Within HSE06-D3(BJ)//r²SCAN+rVV10, the etch step (*Ge)2GeH2 + H(g) → (*Ge)GeH3 + *Ge• (H• breaking the Ge-Ge back bond; once the site has reacted with 1 H2) on (2×1)-reconstructed Ge(100) surface with each dimer atom capped by a single H (1.28 nm² cell) (remark: not checked against measurements) is found to have a product energy relative to the separated reactants of -1.00 eV.

The reaction O-SiH2(NHtBu)* + OH → O-SiH(NHtBu)* + H2O (hydrogen abstraction by a radical; following O-H* + SiH2(NHtBu)2 → O-SiH2(NHtBu)* + tBuNH2; the grafted Si is bonded to one O of the surface) on α-cristobalite SiO₂(101) with a single-silanol density of 4.9 nm⁻² (1.63 nm² cell) was studied in HSE06-D3(BJ)//r²SCAN+rVV10 (remark: not checked against measurements), where its reaction energy from separated reactants to separated products equals -1.28 eV, its energy of the adsorbed products relative to the separated reactants, prior to desorption equals -1.43 eV and its desorption energy E_des of the gaseous product equals 0.16 eV.

the elementary step Ta(CH₃O)₄(NH₂)* → Ta(CH₃OH)(CH₃O)₃(NH)* on the N termination of ε-TaN(101̄1) was studied in r²SCAN+rVV10//rev-vdW-DF2 (remark: this method puts whole depositions too far uphill; a bond is so stretched that an adsorbate may be little more than its pieces), where its ΔE_rxn (species adsorbed separately) equals 0.60 eV.

Within rev-vdW-DF2 on r²SCAN+rVV10 geometries, the reaction Si-OH + CH3OH → Si-OCH3 + H2O of one molecule with one Si-OH bond in Si₃₆O₇₅H₆ model of amorphous SiO₂ with a 1:6 OH-to-Si ratio (at one 1.61 Å bond picked as typical, with the attacked Si bonded to 4 O, and the leaving O to 1 H and 1 Si at an angle of 127° to the bond) (remark: the same calculation in r2SCAN+rVV10 missed its lab check on reaction energies; the glass is a bond-switching model) is found to have an energy change on reaction (starting from the free gas and the empty glass, by-product lost to the gas phase, negative if energetically favoured) of 0.20 eV.

the reaction SiCl2OH* → SiCl2* + OH* on Mo/Si-terminated tetragonal MoSi2(110) was studied in optB88-vdW//rev-vdW-DF2 (remark: not checked against measurements), where its ΔE_rxn (species adsorbed separately) equals 0.43 eV.

the decomposition of surface-bound O₃ to surface-bound O₂ and O on Ru(0001) with 5.9 coadsorbed Cl atoms per nm² (1.02 nm² cell) was studied in r²SCAN+rVV10//rev-vdW-DF2 (remark: not checked against measurements; an adsorbed state may be short-lived; it may split as it lands), where its ΔE_rxn (species adsorbed separately) equals -3.07 eV.

Within rev-vdW-DF2, the reaction AlH(iPr-amd)* → Al(iPr-amd)* + H* on Al/Cu-terminated θ-CuAl2(101) (iPr-amd: N,N'-diisopropylacetamidinate) (remark: this method puts whole depositions too far uphill) is found to have a ΔE_rxn (species adsorbed separately) of -0.02 eV.

Within RPBE//rev-vdW-DF2, splitting of W(C₂H₄)Br* into co-products WBr* and C₂H₄* on the (110) face of tungsten (remark: this method puts whole depositions too far uphill) is found to have a ΔE_rxn (species adsorbed separately) of 0.11 eV.